Computed values

tetragonal LaFe2Si2 (I4/mmm) by HSE => lowest optical-branch frequency at the BZ center (negative for an imaginary mode) 131.6 cm-1